Computed values

crystal & case & functional & isotropic hyperfine parameter a for ¹¹B [MHz] & A$_{dip}$(¹¹B) (A∥ = A$_{iso}$ + 2A_dip) [MHz] & ¹¹B nuclear quadrupole coupling eQV_zz/h [MHz] & net unpaired spin inside the atomic Voronoi polyhedron [electrons] \\
\hline
zincblende boron nitride & vacancy-Be pair (Vac$_{\mathrm{N}}$–Be$_{\mathrm{B}}$), charge -1, spin 1/2, about Cs symmetry, nucleus: B with 4 N at 1.56 to 1.57 Å, 2.5 Å from the atom with the most spin & PBEsol on HSE06 geometries & 11.2 & 1.07 & -0.11 & 0.013 \\